Calculated properties

Task: estimate the r2SCAN meta-GGA result for silver at the Σ5 (310)[001] symmetric tilt grain boundary in bcc tungsten (0.79 nm² per solute atom) (remark: this method missed its lab check).
Answer: segregation energy from a substitutional site in bulk W (negative if bound) (most stable site) -0.87 eV